First-principles data

r2SCAN+rVV10 gives the reaction Ni* + TiCl4(g) → [1 Ti in Ni's place, with 2 Cl adsorbed]* + NiCl2(g) at a top Ni atom (originally bonded to 5 O) on bare NiO(100) (1.38 nm² cell) (remark: not checked against measurements) a reaction energy of the conversion of -0.79 eV.